- FeCo3Ga4 intermetallic (P4/mmm), (100)-oriented surface, FeCo3 termination above 4 Ga: r2SCAN meta-GGA work function φ 4.36 eV